Computed values

According to r2SCAN+rVV10, monoclinic Tb2OBr3 in C2/m, no. 12 (remark: 4f levels left out) has a calculated excess of a free layer's least direct gap over its band gap of 0.14 eV, a depth of a free layer's highest filled level below the vacuum's of 4.06 eV, a step in the vacuum level across a free layer of 0.00 eV, a calculated excess of a free layer's band gap over the crystal's of 0.23 eV and an exfoliation energy of 15.6 meV/Å².